Calculated properties

At the DFT (PBEsol) level, CrCo3Sb4 [P-3m1] (spins 120° spiral) shows a density of states within about 0.4 eV of the Fermi level of 0.764 states/eV per atom, a largest spin moment on one atom of 2.548 μB and an energy relative to the parallel start of 143.1 meV per Cr atom.

According to DFT (PBEsol), GdLi2Au3 [P4/mmm] has a density of 12.08 g/cm³, a mean distance to the nearest neighbour of 2.784 Å, a lattice constant a of 3.304 Å, a lattice constant c of 9.595 Å and a mean distance from the Gd site to its 14 nearest neighbours of 3.173 Å.

According to DFT (r2SCAN), Pb2Cd2S3Te [P4mm] has a formation energy of -0.53 eV/atom.

According to MACE-MPA-0 (machine-learned potential), In5AlP5Sb [Pmm2] (-1% uniaxial strain along [100]) has a volume of 26.8 Å³/atom.

At the DFT (r2SCAN) level, Te7O6F30 [R-3] shows a calculated band gap of 3.57 eV.

At the PET-OMat-S (machine-learned potential) level, Y3SiC [Pm-3m] shows a bulk modulus of 84 GPa.

According to DFT (r2SCAN), hcp Ga [P63/mmc] has a density of 6.459 g/cm³, a mean distance to the nearest neighbour of 2.882 Å, a lattice constant a of 2.882 Å, a lattice constant c of 4.986 Å and a shortest distance from Ga to another atom of 2.882 Å. Experimentally, Ga (complex, Cmce) has a density of 5.91 g/cm³ (298 K).

According to r²SCAN+D3(BJ), C7H10O5 [P21] (at 6 GPa) (remark: doubtful) has a hole mass (harmonic mean over directions) of 5.892 m_e.